When interstitial N paired with W substituting for Cu in cubic Cu [Fm3̄m, cubic] (periodic simulation cell of 108 sites) is calculated with r2SCAN (remark: not checked against measurements), the binding energy (most stable structure identified, positive for attraction and negative for repulsion) is 1.356 eV.